Computed values

DD-PBE0 on HSE06 geometries predicts that a Zr–Ta defect pair (Zr_{Hf}–Ta_{Hf}) in ferroelectric orthorhombic hafnium oxide (charge 0, spin 1/2, about C1 symmetry, nucleus: Ta with 7 O at 2.02 to 2.26 Å, part of the defect and with the most spin) (remark: transition-metal guests' couplings missed their lab check; the electron may be partly the host's own; the orbital term is left out, and may be large; the isotropic part lacks core polarization) has an axial component b of the ¹⁸¹Ta hyperfine tensor (A∥ = A_iso + 2b) of -75.1 MHz.